First-principles data

Crystal, Space group, Case, Theory, Remark, Result, measured
Ga2S2Te, R-3m, "ultrathin sheet, 1 layer", DFT (LDA), -, energy of cleavage 0.23 J m-2, -
Mg4PdAg2, R-3m, "Cd substituting for Ag, 1 in 8", DFT-PBEsol, -, DOS within ~0.4 eV of EF 0.320 states/eV per atom, -
ordered NpAs0.75P0.25, Im-3m, -, hybrid DFT (HSE06), -, magnetic moment per atom 1.97 Bohr magnetons per atom, -
MnSrSb2 (100), P4/nmm, 6.5 Å film, DFT-PBEsol, not the ground state, mean nearest-neighbour distance 2.857 Å; slab thickness between the outermost nuclei 4.837 Å; minimum nearest-neighbour distance 2.504 Å, -
Cu4ScP2 (11-20), R-3m, 5.9 Å film, HSEsol, -, calculated energy band gap 0.00 eV, -
MoP2, Cmc21, -, HSE12s, -, DOS within ~0.4 eV of EF 0.128 states/eV per atom, -
Nb11Ta (001), Immm, 14.8 Å film, DFT-PBEsol, -, work function 3.66 eV, -
CaF2-type NiSi2, -, "Sc-on-Ni substitution, 1 in 8", HSEsol, -, DOS within ~0.4 eV of EF 0.242 states/eV per atom, -
Al6Pt4Ca, P-6m2, -, DFT-PBEsol, -, DOS within ~0.4 eV of EF 0.385 states/eV per atom, -
ordered PtS0.25Se1.25Te0.5, P3m1, "As-on-Te substitution (site 1 of 2), 1 in 6", HSE06+D3(BJ), -, DOS within ~0.4 eV of EF 0.159 states/eV per atom, -
Tl2Cu2HfS4, C2/m, "(010) surface, 7.4 Å film", DFT (r2SCAN), -, ionisation energy 5.12 eV, -
Ga3Al2As5, I-4m2, "Zn substituting for Ga (site 2 of 2), 1 in 9", DFT-PBEsol, -, calculated maximum gap around the Fermi energy 0.866 eV; calculated gap between the highest occupied and lowest unoccupied levels 0.000 eV, "Al0.40Ga0.60As (alloy, F-43m): band gap = 1.92 eV (film, 296 K, band-edge photoluminescence peak energy, composition by AES)"
La2GaTe, Cmcm, "(001) surface, 17.4 Å film", DFT (r2SCAN), -, DOS within ~0.2 eV of EF 0.696 states/eV per atom, -
Pd2Si (100), P4/nmm, 5.6 Å film, TM, -, work function 4.57 eV, Pd2Si (P-62m): work function = 5.1 eV (approximate mid-value of reported values)
Ba3SiI2, Fddd, -, r2SCAN+rVV10+SOC, doubtful: it includes the strain energy of another functional's geometry, formation energy per atom -1.47 eV/atom, -
ordered InAs0.5Sb0.5, P4/nmm, "N-on-As substitution, 1 in 8", hybrid DFT (HSE06), -, ΔE_sub 2.28 eV, -
Al2Co9Nb, P4/mmm, "neutral Co vacancy (site 3 of 4), 48-atom cell", DFT-PBEsol, -, mean outward relaxation of the nearest neighbours around the defect -0.018 Å; maximum displacement of a host atom from its unrelaxed position 0.036 Å, -
Zr5NbC6, C2/m, -, PET-OMat-S (machine-learned potential), -, polycrystalline shear modulus in the Voigt-Reuss-Hill approximation 161.2 GPa; Young's modulus E in the Hill approximation 392.3 GPa; polycrystalline Poisson's ratio ν (Hill average) 0.217; longitudinal sound velocity vl (polycrystalline) 8.130 km s⁻¹; S-wave velocity of the polycrystalline material 4.888 km s⁻¹; ΘD (elastic) 689.1 K, -
Ta2PdC, R-3m, "neutral Ta vacancy, 28-atom cell", HISS, -, DOS within ~0.4 eV of EF 0.367 states/eV per atom, -
Sn3WS5Se3, Cm, "Bi-on-S substitution (site 1 of 3), 1 in 10", DFT (r2SCAN), -, DOS within ~0.4 eV of EF 0.224 states/eV per atom, -
skutterudite Pt4SrGe12, -, "Al-on-Ge substitution, 1 in 24", DFT-PBEsol, -, ΔE_sub 0.10 eV, -
ordered Sn0.25Ge0.625Si0.125, Cm, "neutral Si on the Sn site (next to 1 Ge, 2 Si and 1 Sn), 32-atom cell", HISS, -, DOS within ~0.4 eV of EF 0.022 states/eV per atom, -
In5ScN6, P3m1, "neutral In vacancy (site 5 of 5), 36-atom cell", DFT-PBEsol, -, calculated gap between the highest occupied and lowest unoccupied levels 0.000 eV, -
Co4VHf, F-43m, "neutral Co vacancy, 24-atom cell", DFT-PBEsol, -, mean outward relaxation of the nearest neighbours around the defect 0.007 Å; maximum displacement of a host atom from its unrelaxed position 0.185 Å, -